Computed values

Calculations on an O vacancy with added S near the interface of amorphous Al₂O₃ on β-Ga₂O₃(2̄01) (1.1 Å into β-Ga₂O₃ from interface 1) with r2SCAN (remark: one site in one model; not checked against measurements) yield a binding energy (positive if bound) relative to a free S atom (charge +2 before and after) of 1.57 eV, a binding energy (positive if bound) relative to a free S atom (charge +1 before and after) of 2.54 eV, a binding energy (positive if bound) relative to a free S atom (charge 0 before and after) of 2.72 eV, a binding energy (positive if bound) relative to a free S atom (Fermi level at the VBM of β-Ga2O3) of 1.57 eV, a binding energy (positive if bound) relative to a free S atom (Fermi level at mid-gap of β-Ga2O3) of 2.72 eV and a binding energy (positive if bound) relative to a free S atom (Fermi level at the CBM of β-Ga2O3) of 2.72 eV. Calculations on amorphous W60B15N25 (melt-quenched) with LDA on PBEsol geometries (remark: some light atoms bonded to each other; a learned potential made the glass) yield a density of states at the Fermi level of 0.46 states/(eV atom). With HSE06-D3(BJ)//r2SCAN+rVV10, we obtain for the reaction O-H* + O-SiH(NMe2)2* → (O)2SiH(NMe2)* + HNMe2 (later ligand exchange; following O-H* + SiH(NMe2)3 → O-SiH(NMe2)2* + HNMe2; the grafted Si is bonded to one O of the surface) on hydroxylated m-HfO₂(001) with 7.6 bridging OH per nm² (computational cell spanning 1.06 nm^2) a computed gap of the thin slab with its surface states (before the step) of 4.68 eV, a highest occupied level of the slab (before the step, relative to vacuum) of -5.93 eV, a lowest unoccupied level of the slab (before the step, relative to vacuum) of -1.25 eV, a computed gap of the thin slab with its surface states (at the transition state) of 4.27 eV, a computed gap of the thin slab with its surface states (after the step, with any gaseous product gone) of 5.49 eV and a highest occupied level of the slab (after the step, with any gaseous product gone, relative to vacuum) of -6.80 eV. With rev-vdW-DF2//r2SCAN+rVV10, we obtain for the reaction WCl4* → WCl3* + Cl* (further dissociation; following WCl5 → WCl4* + Cl*; the grafted W is bonded to four Ta of the surface) on bare Ta(110) surface (1.23 nm² simulation cell) (remark: not checked against measurements; the starting surface has a lower form) a reaction energy (to the product, at the best site found) of -0.58 eV. Calculations on a free-standing [100] nanowire (d = 0.47 nm) of ZrAl₃ (I4/mmm) (D0₂₃-type, 4 atoms per period along the axis, Al₃Zr) with r2SCAN (remark: not checked against measurements; magnetic here, unlike the bulk, perhaps spuriously) yield an excess energy over the bulk crystal (0 K) of 1.881 eV/atom and an excess energy per nominal surface area (0 K) of 2.05 J/m². Calculations on Co replacing Ga in ordered Ga₀.₈₇₅Al₀.₁₂₅As (F4̄3m) (ordered compound, not a random alloy, Wyckoff site 4a, 4 × As at d_avg = 2.46 Å, Δμi = 0 for every element i (relative to the pure element)) with r2SCAN with HSE06 band edges (remark: not checked against measurements) yield a formation energy with Fermi level in mid gap of 1.29 eV and a most stable charge with Fermi level in mid gap of -1 e. Calculations on H₃O⁺-promoted acid hydrolysis of the Si-Br bond of the halogen-etched Si model cluster Si(SiH₃)₃-Br in water (plus 4 explicit H2O, etchant conc. 1 M, proceeding associatively) with ωB97M-V/SMD//B3LYP-D4 (remark: this method missed its lab check; rough, as its top isn't a saddle; probably too high, as the hydronium must stay beside the bond) yield a Gibbs energy barrier at 25 °C (largest rise from the reactants or any minimum reached first) of 47.9 kJ/mol, a log10 of the Eyring rate per bond in s⁻¹ (25 °C, 1 mol/L of etchant) of 4.4 and a log10 of the second-order Eyring rate constant per bond in L mol⁻¹ s⁻¹ (25 °C, dilute limit) of 4.4. Calculations on Nd/Al co-doped CaTiO₃ perovskite (6 Nd replacing Ca and 6 Al replacing Ti per 8 f.u.) (one SQS realization, stress-free, space group Pm, pseudocubic lattice axes a ≤ b ≤ c, monodomain at 0 K, mechanically clamped) with PBEsol (remark: the same calculation in r2SCAN+rVV10 missed its lab check; r2SCAN+rVV10 overestimates undoped CaTiO3's permittivity) yield a lowest principal static permittivity of 21.7, a middle principal static permittivity of 29.7 and a highest principal static permittivity of 32.3.